{"compound": "Li₄Ir₇As₆", "space_group": "Im-3m", "system": "(321) surface", "method": "r2SCAN", "surface energy γ [J/m2]": 1.49}
{"compound": "Y₂Zn", "space_group": "Pnma", "system": "(112) surface", "method": "r2SCAN", "surface energy γ [J/m2]": 1.23}